DFT results

a collision-limit estimate on r2SCAN-D4//PBE0-D3(BJ) predicts that the gas-phase reaction InCl2(OtBu) → InCl(OtBu) + Cl (remark: not checked against measurements) has a log10 k_∞ (s⁻¹), upper bound, 200 °C of -22.1, a log10 k_∞ (s⁻¹), upper bound, 300 °C of -15.3 and a log10 k_∞ (s⁻¹), upper bound, 400 °C of -10.5.
ωB97M-V//r2SCAN+rVV10 predicts that InMe2Cl adsorbed on α-cristobalite SiO2(101) with 4.9 single silanols per nm² (adsorbed as the whole molecule, 0.61 per square nanometre) (remark: the same calculation in r2SCAN+rVV10 missed its lab check; counts from the monomer, though the vapour can be largely dimers) has an adsorption energy (negative if bound) of -1.21 eV.